Tl5Th3 (Cmcm); r²SCAN+rVV10; energy of formation -0.28 eV per atom
KCl3 (Pbca); r²SCAN+rVV10; energy of formation -1.27 eV per atom
PaGa3 (I4/mmm); DFT (r2SCAN); energy of formation -0.20 eV per atom
SrBeC2O6 (C2); r²SCAN+rVV10; energy of formation -2.27 eV per atom
AlVO4 (aluminium orthovanadate) (P3_121); DFT (PBEsol); energy of formation -2.64 eV per atom
GaAg2Li (Fm-3m); DFT (r2SCAN); energy of formation -0.19 eV per atom
PtBa (Cmcm); r²SCAN+rVV10; energy of formation -0.81 eV per atom
Hf3B2N2 (R3m); DFT (r2SCAN); energy of formation -1.46 eV per atom